DFT results

Formula & Symmetry & System & Functional & Remark & Formation enthalpy [eV] \\
\hline
In2Al5P3Sb4 & Cm & neutral Sb monovacancy (site 2 of 4), 42-atom host supercell, chemical potentials taken from the elemental phases & DFT-LDA & doubtful: it includes the strain energy of another functional's geometry & 3.4 \\